Computed values

Si0.5Ge0.5(100)-(2×1), with one H on each dimer atom, etch step (*Si)2(*SiH)GeF + HF(g) + H2O(g) → (*Si)2GeF2 + *SiH2 + H2O(g) (HF breaking the Ge-Si dimer bond, with H2O as the proton's relay), 1.22 nm² cell, Ge site starting with one 1.76 Å bond to F and 2.40, 2.41 and 2.45 Å bonds to Si by r²SCAN+rVV10 (remark: one random arrangement of the alloy) -> d_Ge-F (new bond, product) 1.74 angstrom, d_Si-H (new bond, product) 1.48 angstrom
H/Ge(100)-(2×1) with H-Ge-Ge-H dimers, etch step (*Ge)2(*GeH)GeF + HF(g) + HF(g) → (*Ge)2GeF2 + *GeH2 + HF(g) (HF breaking the Ge-Ge dimer bond, with a second HF as the proton's relay), computational cell spanning 1.28 nm² in the surface plane by r²SCAN+rVV10 -> equilibrium length of the product's new Ge-F bond 1.75 angstrom, equilibrium length of the product's new Ge-H bond 1.53 angstrom